First-principles data

AlN(0001), with NH2 on three in four of the top Al atoms and NH3 on the rest, carrying the product of N-H* + Ru(EtCp)2 → N-Ru(EtCp)* + EtCpH, H2 adsorbed, 1.00 nm² surface unit cell / transition-state theory on r²SCAN+rVV10 (remark: not checked against measurements; the polar slab has an unscreened field; the precursor's own reaction is doubtful; the reference surface relaxed to a lower form) / base-10 logarithm of the Arrhenius A factor for non-dissociative desorption in s⁻¹ at 250 °C: 12.4 / log10[k_des,mol (s⁻¹)] at 150 °C: 12.6 / log10[k_des,mol (s⁻¹)] at 250 °C: 12.6 / log10[k_des,mol (s⁻¹)] at 350 °C: 12.5 / log10[k_des,mol (s⁻¹)] at 450 °C: 12.5
amorphous Si3N4 with 4.3×10¹⁴ cm⁻² NH2 and 4.3×10¹⁴ cm⁻² NH, H2 adsorbed on a full inhibitor layer of methanesulfonic acid (bound by MeSO3H + NH2* → CH3SO3* + NH3; 3.4 per nm²), 1.16 nm² surface unit cell / transition-state theory on r²SCAN+rVV10 (remark: this method missed its lab check on layers' densities and losses; one patch of a glass that a learned potential made; the slab has a lower form) / base-10 logarithm of the Arrhenius A factor for non-dissociative desorption in s⁻¹ at 250 °C: 12.6 / log10[k_des,mol (s⁻¹)] at 250 °C: 13.0 / log10[k_des,mol (s⁻¹)] at 350 °C: 12.9 / log10[k_des,mol (s⁻¹)] at 450 °C: 12.8
amorphous HfO2 with 6.7 OH per 100 Å² of surface, H2 adsorbed on a full inhibitor layer of trimethoxy(propyl)silane (bound by Si(nPr)(OMe)3 + H* → SiC5H13O2* + CH4O; 2.5 per nm²), 1.19 nm² surface unit cell / transition-state theory on r²SCAN+rVV10 (remark: this method missed its lab check on layers' densities and losses; one patch of a glass that a learned potential made; the reference surface relaxed to a lower form) / base-10 logarithm of the Arrhenius A factor for non-dissociative desorption in s⁻¹ at 250 °C: 11.6 / log10[k_des,mol (s⁻¹)] at 150 °C: 12.1 / log10[k_des,mol (s⁻¹)] at 250 °C: 12.0 / log10[k_des,mol (s⁻¹)] at 350 °C: 11.9 / log10[k_des,mol (s⁻¹)] at 450 °C: 11.8
clean (110) surface of molybdenum, H2 adsorbed on a full inhibitor layer of pyrrole (bound by pyrrole → C4H4N* + ½ H2; 4.6 per nm²), 1.54 nm² surface unit cell / transition-state theory on r²SCAN+rVV10 (remark: this method missed its lab check on layers' densities and losses) / base-10 logarithm of the Arrhenius A factor for non-dissociative desorption in s⁻¹ at 250 °C: 12.8 / log10[k_des,mol (s⁻¹)] at 150 °C: 12.9 / log10[k_des,mol (s⁻¹)] at 250 °C: 12.9 / log10[k_des,mol (s⁻¹)] at 350 °C: 12.9 / log10[k_des,mol (s⁻¹)] at 450 °C: 12.8